Simulation summary

rhombohedral Ga2Ni7Ca3 [R-3m] by r2SCAN => interband ε_2 at 3 eV 8.2, interband ε_2 at 5 eV 5.2
tetragonal Ir3Rh12Cr [P4/mmm] by r2SCAN => ρλ product along the least favorable axis 7.18 ×10⁻¹⁶ Ω m², degree of transport spin polarisation 33 %